Calculated properties

Sn4Ge4SeSTe6 (space group Pm, no. 6) by r2SCAN (remark: doubtful) => effective mass of electrons 0.29 m_0
Cd2ZnHg3S5Te (space group P1) by PBEsol (remark: doubtful: the gap is so narrow that the bands may be inverted) => effective mass of electrons 0.04 m_0
Li2ScInTe4 (space group Fdd2) by r2SCAN (remark: doubtful: the gap is so narrow that the bands may be inverted) => effective mass of electrons 0.15 m_0
molybdenum ditelluride (space group P-6m2, no. 187), two-dimensional structure, N = 2 layers by r²SCAN+rVV10 => effective mass of electrons 0.53 m_0